formula	symmetry	system	theory	calculated E<sub>g</sub> (direct) [eV]
Ag<sub>2</sub>HgBr<sub>2</sub>I<sub>2</sub>	P1	+1.5% equibiaxial strain in (010)	LAK	1.658
zircon (ZrSiO<sub>4</sub>)	-	+2% equibiaxial strain in (110)	r2SCAN	5.373